Crystal	Space group	Case	Method	Remark	Result
InGaZnO4 in the amorphous state	-	Ga atom (neighbours O at 1.81, 1.81, 1.86 and 1.88 Å; nearest metal Ga at 2.85 Å; 2.46 Å from the defect) at interstitial H (charge 0; as H on metal; nearest metals Zn at 2.0 Å, Ga at 2.5 Å, Zn at 2.6 Å, Ga at 2.8 Å and Ga at 3.2 Å)	HSE06 on r2SCAN geometries	a learned potential made the glass; the structure isn't a minimum in HSE06; this method's Ga and In couplings were 30 to 70% too small in two measured radicals; the isotropic part lacks core polarization; this form is never the stable one in HSE06	Fermi contact term of the ⁶⁹Ga nucleus -48.7 MHz; ⁶⁹Ga principal hyperfine coupling (smallest in magnitude) -44.9 MHz; ⁶⁹Ga hyperfine tensor eigenvalue of second-largest magnitude -50.3 MHz; largest-magnitude ⁶⁹Ga A-tensor principal component -50.8 MHz
In-Ga-Zn oxide (amorphous, 2:3:1 metal atomic ratio)	-	O atom (neighbours Ga at 1.84 Å (which has 4 O), In at 2.12 Å (4 O), In at 2.24 Å (6 O); 3.26 Å from the defect) at an O vacancy (charge +1; the missing O was bonded to 2 In and 1 Ga; nearest metals In at 1.7 Å, Ga at 1.8 Å, In at 2.5 Å, Ga at 2.9 Å and Zn at 3.0 Å)	LAK on r2SCAN geometries	a learned potential made the glass; this form is never the stable one in HSE06	s-like net spin within the atom's PAW radius 0.006 electrons; spin-up minus spin-down p occupancy of the atom's PAW sphere 0.078 electrons
hydroxylated α-Al2O3(0001), with 15.3 bridging OH per nm²	-	band of the O-H stretch of hydrogen-bonded OH bonded to two Al (one mode per cell) at the reacting site after the step O-MoF5* + H2O → O-MoF4(OH)* + HF (earlier: MoF6 binds at O-H and loses F as HF), 1.4 nm² cell	r2SCAN+rVV10	such values missed their lab check in r2SCAN+rVV10; the product may have lower forms; rough for a hydrogen-bonded group	anharmonicity-corrected wavenumber (Morse model) 3537 cm-1
a-SiO2 surface at a coverage of 4.1 Si-CH3 nm⁻²	-	etch step (*O)3Si(CH3) + HCl(g) → (*O)2SiCl(CH3) + *OH (HCl breaking the Si-O back bond), Si center with bond distances of 1.62, 1.64 and 1.67 Å to O and 1.85 Å to C before reaction, 1.62 Å bond cleaved, 1.45 nm² simulation cell	rev-vdW-DF2//r2SCAN+rVV10	not checked against measurements; one patch of a glass that a learned potential made; one site of one small amorphous model	binding energy of the reactant to the surface (negative if bound) -0.31 eV; reaction energy E_rxn of product formation at the best site located, referenced to infinitely separated reactants -1.55 eV
In-Ga-Zn oxide (amorphous, 1:3:2 metal atomic ratio)	-	O atom (bonded to 2 Ga and 1 Zn; 2.97 Å from the defect) at interstitial H (charge -1; as H on metal; nearest metals Zn at 1.7 Å, Zn at 2.1 Å, Ga at 2.5 Å, In at 3.2 Å and Zn at 3.4 Å)	r2SCAN meta-GGA	not checked against measurements; a learned potential made the glass; usually not the lowest form at this charge; without the cell's charged background, about 0.2 eV higher per unit of positive charge; with the core hole its sign may differ	initial-state O 1s core-level binding energy shift relative to the O average in the defect-free film -0.36 eV; initial-state oxygen 1s core-electron binding energy minus that of the same atom without the defect -0.14 eV
Ge in place of one Si atom 3.0 Å below the Co/Si-terminated CoSi(100) surface	-	-	r2SCAN+rVV10 on rescaled rev-vdW-DF2 geometries	the same calculation in rev-vdW-DF2 missed its lab check on pure metals; the slab may have a lower magnetic state	segregation energy ΔE_seg referenced to a like site 4.4 Å beneath the surface (negative values favour this site) -0.03 eV
decomposition of chemisorbed or physisorbed Al(C2H5)3I to surface-bound Al(C2H5)3 and I on Al/Sc-terminated Al3Sc(111)	-	-	RPBE//rev-vdW-DF2	this method puts whole depositions too far uphill	reaction energy E_rxn, non-interacting separate adsorbates -0.19 eV
bare WZ ZnO (10-10) surface	-	etch step CF4(g) → CF3 (on 1 O) + F (on 2 Zn) (CF4 breaking its C-F bond), 1.34 nm² supercell	HSE06-D3(BJ)//r2SCAN+rVV10	not checked against measurements	forward barrier from the adsorbed state 2.51 eV; barrier height relative to the separated reactants 2.28 eV; ΔE‡_rev 3.76 eV; overall energy barrier (largest rise from any state to a later one) 2.51 eV
SiHF/t-MoSi2(112) (Si-terminated)	-	-	optB88-vdW//rev-vdW-DF2	the same calculation in rev-vdW-DF2 missed its lab check	formation energy (gas-phase references: HF, SiH4, H2) -1.68 eV
amorphous SiO2 on rutile SnO2(101)	-	O atom (bonded to 3 Sn at 2.05 to 2.06 Å; 5.7 Å into the rutile SnO2 from the interface) in a stack	r2SCAN ΔSCF on HSE06 geometries	atoms' shifts narrowly missed their lab check; one small model of the interface	core-level O 1s binding-energy shift (relative to the mean line inside the rutile SnO2) 0.12 eV
Si(100) 2×1 with both atoms of every dimer bearing one H	-	etch step (*Si)2(*SiH)SiF + HCl(g) → (*Si)2SiClF + *SiH2 (HCl breaking the Si-Si dimer bond), surface unit cell of 1.18 nm²	r2SCAN+rVV10	-	ZPE(TS) − ZPE(adsorbed state) -0.07 eV; zero-point correction to the apparent activation barrier, measured from the separated reactants -0.02 eV; ZPE contribution to the adsorption energy of the unreacted adsorbed state 0.04 eV; difference in zero-point vibrational energy between the product and the separated reactants 0.07 eV
In-Ga-Zn oxide (amorphous, 2:1:3 metal atomic ratio)	-	O atom (bonded to 1 In and 3 Zn at 1.99 to 2.17 Å), quenched structure 2, no defects	LAK on r2SCAN geometries	such values missed their lab check; a learned potential made the glass	oxygen-17 quadrupolar coupling C_Q 2.93 MHz
aqueous cleavage of the Si-O bond of Si(OH)3-OAl(OH)3⁻ (a cluster model of a silicate of Al) by HF2⁻	-	plus 3 explicit H2O, etchant conc. 1 M, proceeding associatively	r2SCAN-D4/SMD//B3LYP-D4	this method missed its lab check; the change with temperature is unreliable; continuum solvation is poor at so high a charge; the metal has fewer neighbors than in many solids, so may react far more easily than its film; the metal may hold too few waters; forms with a further bridge, which can be much lower, were left out	log10 of the per-bond transition state theory rate in s⁻¹ at 80 °C in 1 M etchant 4.1
monoclinic HfO2	P21/c	Mo on Hf's site, charge -3, spin 1/2, about C1 symmetry	PBEsol on HSE06 geometries	this charge is never the stable one	summed spin population Σρ(Hf) -0.04 electrons; summed spin population Σρ(Mo) 0.86 electrons; summed spin population Σρ(O) 0.17 electrons
β-silicon nitride	-	complex of Si-site P and N-site C (PSi–CN), charge +1, spin 1/2, on the N site with 3 Si at a mean 1.73 Å, about Cs symmetry, nucleus: P with 3 N at 1.66 Å and 1 C at 1.74 Å, part of the defect, 1.74 Å from the atom with the most spin	PBEsol on HSE06 geometries	-	site spin magnetisation (Voronoi-cell integration) 0.032 electrons
In-Ga-Zn oxide (amorphous, 1:1:4 metal atomic ratio)	-	O atom (bonded to 1 Ga and 2 Zn; 3.46 Å from the defect) at an O vacancy holding one H (charge -1; as H on metal; the missing O was bonded to 1 In and 3 Zn; nearest metals Zn at 1.6 Å, Zn at 1.8 Å, In at 2.0 Å, Zn at 2.1 Å and Zn at 3.5 Å)	r2SCAN meta-GGA	not checked against measurements; a learned potential made the glass; it may ionize in a larger cell; metals trap two of the electrons, and in HSE06 such forms are almost never as stable as charge +1; without the cell's charged background, about 0.2 eV higher per unit of positive charge; with the core hole its sign may differ	initial-state O 1s core-level binding energy shift relative to the O average in the defect-free film -0.06 eV; initial-state oxygen 1s core-electron binding energy minus that of the same atom without the defect 0.14 eV